Calculated properties

a shorted capacitor of polar (Pca21) Hf0.5Zr0.5O2 (001) between Ti-ended TiN(111) electrodes (8 cation planes thick, ordered alloy, rock-salt TiN strained to fit the film, abrupt single-domain model, polarization counted from cubic fluorite, polarized from bottom to top, with one added O atom between cation planes 7 and 8 from the bottom, one per 79 Å², neutral cell) was studied in r2SCAN+rVV10 (remark: not checked against measurements; the added atom left the layer that it was put in; the film became distorted at an interface), where its energy to add one O relative to O2 at 0 K, uncorrected equals -4.93 eV, its electron donation from the defect to the bottom electrode (BE) atoms by Bader partitioning equals -0.03, its defect-induced change in total Bader electron population of the top electrode's host atoms equals 0.02 and its Bader charge of the added O equals -1.29 e.
Within DFT-HSE06, a Fe–Ca defect pair (Fe_Ga–Ca_Ga) in wurtzite GaN [No. 186] (charge +1, spin 5/2, about Cs symmetry, nucleus: Ga with 4 N at 1.91 to 1.96 Å, 3.23 Å from the atom with the most spin, mean of 2 alike) (remark: the ground state is unsure) is found to have a C_Q(⁶⁹Ga) of -16.1 MHz, an EFG asymmetry (V_xx − V_yy)/V_zz of 0.69, a spin density integrated over the atom's Voronoi cell of 0.017 electrons, an integrated s spin density inside the atomic PAW sphere of 0.004 electrons, an integrated p spin density inside the atomic PAW sphere of 0.014 electrons and a N_d↑ − N_d↓ in the atom's PAW sphere of 0.001 electrons.
one Ar atom on free-standing monolayer 1H-MoS2 with a vacancy of one Mo and three of its S neighbours (cut from the upper face) was studied in r2SCAN+rVV10 (remark: the defect has reconstructed, with an atom moved to another site), where its ZPE correction (permeation TS minus free-gas reference) equals 0.024 eV.
the aqueous-phase reaction between HF and Si(NH2)(SiH3)2(NHSiH3) forming SiH3(NH2) and SiF(NH2)(SiH3)2 (undissociated solutes at 1 mol L⁻¹ in pure water, no explicit solvent molecules) was studied in ωB97M-V/C-PCM//B3LYP-D4 (remark: checked against only a few measurements), where its ΔG_rxn at 25 °C equals -76.7 kJ/mol.
Within transition-state theory on HSE06-D3(BJ)//r2SCAN+rVV10 with a CCSD(T) cluster correction, the etch step (*O)3SiF + HF(g) → (*O)2SiF2 + *OH (HF breaking the Si-O back bond) on (10-10) face of α-quartz SiO2 carrying 7.6 vicinal silanol groups per nm² (lateral cell size: 1.31 nm²) (remark: r2SCAN+rVV10 missed its lab check on barriers; a lower path may exist) is found to have a log10(r/s⁻¹) for barrier crossing per vacant site from the gas at 1 Torr and 25 °C of -21.5, a log10(r/s⁻¹) for barrier crossing per vacant site from the gas at 1 Torr and 250 °C of -11.4, a log10(r/s⁻¹) for barrier crossing per vacant site from the gas at 1 Torr and 600 °C of -5.9, a log10 of the forward rate constant (s⁻¹) at 25 °C, starting from the adsorbed reactant of -21.3, a log10 of the forward rate constant (s⁻¹) at 250 °C, starting from the adsorbed reactant of -6.9 and a log10 of the forward rate constant (s⁻¹) at 600 °C, starting from the adsorbed reactant of 0.8.
Within ωB97X-D3(BJ), the product complex of the gas-phase ligand exchange V(N(CH3)2)4 + AlCl3 → V(N(CH3)2)3Cl + Al(N(CH3)2)Cl2 (total electron spin 1/2) is found to have an Al-N bond distance (bond that forms during the reaction) of 1.89 Å and a bond order (Mayer) of the Al–N bond formed on going from reactants to products of 0.73.
An O atom (of a hydroxyl; neighbours Ga at 1.96 Å (which has 4 O), Ga at 2.23 Å (5 O), In at 2.38 Å (6 O); H at 0.970 Å; 0.97 Å from the defect) at an O vacancy holding two H (charge +2; as one H on metal and a hydroxyl; the missing O was bonded to 3 Ga; nearest metals Ga at 1.8 Å, Ga at 2.3 Å, Ga at 2.7 Å, Ga at 3.0 Å and Ga at 3.0 Å) in indium gallium oxide (amorphous, 1 In per 2 Ga) was studied in DFT-r2SCAN (remark: not checked against measurements; a learned potential made the glass; without the cell's charged background, about 0.2 eV higher per unit of positive charge; with the core hole its sign may differ), where its initial-state ΔBE(O 1s) vs. the O mean in the defect-free film equals 0.90 eV and its initial-state ΔBE(O 1s) vs. the same atom without the defect equals 1.73 eV.
Within DD-PBE0 on HSE06 geometries, Hf on Al's site next to a vacancy of N in wurtzite AlN [P63mc] (charge +1, spin 1/2, about Cs symmetry, nucleus: N with 4 Al at 1.87 to 1.90 Å, 3.61 Å from the atom with the most spin, mean of 2 alike) is found to have an isotropic hyperfine parameter A_iso of ¹⁴N of 17.0 MHz, a ¹⁴N dipolar HFCC A_dip (A∥ = A_iso + 2A_dip) of 2.87 MHz, a C_Q(¹⁴N) of -0.14 MHz and a spin density integrated over the atom's Voronoi cell of 0.060 electrons.
An O atom (bonded to 3 In at 2.05 to 2.19 Å) in amorphous mixed oxide of indium, gallium and zinc in the atomic proportions 10:1:1 (defect-free, melt-quenched sample 6) was studied in HSE06 on r2SCAN geometries (remark: such values missed their lab check; a learned potential made the glass), where its C_Q(¹⁷O) equals 3.56 MHz.
A vacancy–Hf defect pair (v_N–Hf_Si) in β-N4Si3 (energetically preferred configuration in each charge state) was studied in DFT-r2SCAN (remark: not checked against measurements), where its relaxation volume of the defect with charge +1, electron chemical potential at the VBM equals 5.3 Å³, its ΔV_rel (q = +1, E_F = E_C) equals 7.6 Å³, its dΔE_f/dε for (001) in-plane biaxial strain (positive in tension), q = +1, ε_F = 0 at the VBM equals -123 meV/%, its rate of change of the formation energy with uniaxial-stress tensile strain along [100], q = +1, Fermi energy at the valence band edge, lowest value over orientations equals -108 meV/% and its maximum strain derivative of the defect formation energy over orientations, uniaxial tension along [100], charge state +1, Fermi level at the VBM equals 33 meV/%.
A Sc–Cl defect pair (Sc_Si–Cl_C) in 4H-CSi (4H polytype, charge +1, spin 1/2, on the quasi-cubic site of C and the quasi-cubic site of Si, about Cs symmetry, nucleus: Si with 4 C at 1.89 to 1.90 Å and 1 Si at 2.61 Å, 2.61 Å from the atom with the most spin, mean of 2 alike) was studied in DD-PBE0 on HSE06 geometries, where its spin density integrated over the atom's Voronoi cell equals 0.061 electrons.
Within DD-r2SCAN, a F self-interstitial in cubic CaF2 (spin-polarized, total moment 0 μB at charge state +1 and 1 μB at charge state 0) (remark: the spin is unsure; may be a broken-symmetry spin state; such values missed their lab check) is found to have an energy released on relaxing charge state 0 from the equilibrium geometry of charge state +1 to its own of 3.66 eV.
Within r2SCAN+rVV10//rev-vdW-DF2, *IrCl(CO)3 → *Ir(CO)3 + *Cl on Ir(111) predosed with zinc to 15.5 atoms nm⁻² (periodic surface cell of 1.03 square nanometres) (remark: the same calculation in rev-vdW-DF2 missed its lab check on clean surfaces' barriers; DFT didn't follow the whole path; it binds differently on the clean surface) is found to have a transition-state energy relative to that on the clean surface, both referenced to the gas phase of 2.13 eV.
The band of the antisymmetric deformation of CH3 bonded to three Ru (4 modes per cell) at the reacting site before the step AlMe2* → AlMe* + Me* (earlier: AlMe3 monomer dissociates at its bond to Me) on Ru(0001) with no preadsorbed species (slab model with a cell area of 1.0 nm²) was studied in DFT-PBEsol (remark: not checked against measurements; one Me had left the Al atom beforehand, which the equation doesn't show; other bonds also changed, which the equation doesn't show), where its out-of-plane IR intensity per cell equals 0.0 km/mol.
Within DFT-r2SCAN, Br at the Σ9 (114)[1-10] symmetric tilt grain boundary in bcc Mo (substituting on the most compressed Mo site, one solute atom per 0.84 nm²) (remark: this method missed its lab check) is found to have an impurity segregation energy with respect to the substitutional position in bulk Mo (negative = attractive) of -1.65 eV.
the reaction AlCl2F* → AlCl2* + F* on Al-terminated NiAl(100) was studied in harmonic transition-state theory on rev-vdW-DF2 (remark: this method missed its lab check on barriers), where its log10 k_fwd (s⁻¹) at 200 °C equals 8.0, its log10 k_fwd (s⁻¹) at 300 °C equals 8.9, its log10 k_fwd (s⁻¹) at 400 °C equals 9.6, its log10 of the backward rate constant in site⁻¹ s⁻¹ at 300 °C and unit coverages equals 9.3 and its log₁₀ of the surface reaction probability per collision from the gas phase at 300 °C equals 0.0.
Within DFT-r2SCAN, an O atom (bonded to 3 In; 2.85 Å from the defect) at an O vacancy holding one H (charge -1; as H on metal; the missing O was bonded to 3 In and 1 Ga; nearest metals Ga at 1.8 Å, In at 2.2 Å, In at 2.4 Å, In at 2.5 Å and Ga at 3.4 Å) in amorphous mixed oxide of indium, gallium and zinc in the atomic proportions 2:1:2 (remark: such values missed their lab check; a learned potential made the glass; it may ionize in a larger cell; metals trap two of the electrons, and in HSE06 such forms are almost never as stable as charge +1; the sign means little, as η is near 1) is found to have a C_Q(¹⁷O) of 2.04 MHz and an electric-field-gradient (EFG) asymmetry η of 0.93.
Within PBEsol on HSE06 geometries, a vacancy–F defect pair (v_O–F_O) in HfO2 [No. 29] (charge 0, spin 1/2, on the O site with 3 Hf at a mean 2.10 Å and the O site with 4 Hf at a mean 2.18 Å, about C1 symmetry, nucleus: Hf with 6 O at 2.03 to 2.23 Å, 3.35 Å from the atom with the most spin) (remark: hardly checked against measurements for such a metal; the electron may be partly the host's own; the orbital term is left out, and may be large; the isotropic part lacks core polarization) is found to have an A_iso(¹⁷⁷Hf) of 49.8 MHz and a dipolar ¹⁷⁷Hf hyperfine coupling constant T (A∥ = a_iso + 2T) of 5.00 MHz.
Within ωB97X-D3(BJ), the prereaction complex for the insertion RuF5(g) + SiF2(g) → Ru(SiF3)F4(g) (quartet spin state) is found to have a r(Ru–F) of the scissile bond of 2.24 Å, a Mayer bond order of the Ru–F bond broken in the reaction of 0.18, a Ru-Si bond distance (bond that forms during the reaction) of 3.48 Å, a bond order (Mayer) of the Ru–Si bond formed on going from reactants to products of 0.02, a Si-F bond distance (bond that forms during the reaction) of 1.64 Å and a bond order (Mayer) of the Si–F bond formed on going from reactants to products of 0.92.
Within HISS, Ga on Si's site near the interface of SiO2 on the polar faces of Al0.25Ga0.75N (1.8 Å into the amorphous SiO2 from interface 1, the metal face, (0001), of Al0.25Ga0.75N against SiO2, at a site bonded to 4 O) (remark: one site in one model; involves a charge at which the stack's own anions bond to each other; the same calculation in HSE06 missed its lab check) is found to have a (+1/0) charge transition level above the VBM of Al0.25Ga0.75N of 1.13 eV.
Within r2SCAN+rVV10 with HSE06 band edges, a Bi-for-Se substitution in ordered GeSe0.25S0.75 [No. 2] (ordered alloy) (remark: spin-orbit coupling matters here, and is left out; this method missed its lab check) is found to have an acceptor ionization energy (0/-1) of 0.56 eV and a (0/-1) charge transition level below the CBM of 1.06 eV.
The etch step (*Ge)GeCl3 + H2O(g) → *GeH + GeCl3(OH)(g) (H2O breaking the last Ge-Ge back bond) on Ge(111), with one H on each top Ge atom (1.25 nm² cell) was studied in r2SCAN+rVV10, where its Ge-O distance at the transition state (a bond that the reaction forms) equals 1.91 Å, its Ge-H distance at the transition state (a bond that the reaction forms) equals 1.95 Å, its scissile O–H bond length in the transition structure equals 1.11 Å, its TS bond distance of the Ge–Ge bond cleaved in the reaction equals 3.45 Å and its TS imaginary frequency (lower bound) equals 543 cm^-1.
Within r2SCAN molecular dynamics, one impact of a neutral 50 eV Ar atom on rearranged form of amorphous Al2O3 with F (incident along the normal, aimed at a point 0.1 Å from the highest atom, which is F, on a line that passes 0.07 Å from F 1.3 Å above the top and 0.98 Å from Al at the top, slab at 0 K, depths below the host's highest atom, negative above it) (remark: one trajectory, not a mean; a learned potential made the glass) is found to have a depth coordinate of the projectile at time 38.6 fs of -1.29 Å, a depth coordinate of the projectile at time 56.5 fs of -0.69 Å, a depth coordinate of the projectile at time 107.3 fs of 0.37 Å, a depth coordinate of the projectile at time 198 fs of 0.45 Å, a depth coordinate of the projectile at time 278.7 fs of -1.26 Å and a depth coordinate of the projectile at time 332.7 fs of -2.38 Å.
the reaction SiH2Cl2* → SiH2Cl* + Cl* on Si-terminated MnP-type RhSi(011) (axes b < a < c) precovered with 4.4 CH2CHCH2 per nm² (1.58 nm² cell) was studied in r2SCAN+rVV10//rev-vdW-DF2 (remark: the same calculation in rev-vdW-DF2 missed its lab check on clean surfaces' barriers; the layer rearranges into a higher form than its reference, and a lower one may exist; the barrier may be too high, as the path starts above the reactants' lowest state), where its reverse activation barrier from the separately adsorbed products equals 2.70 eV.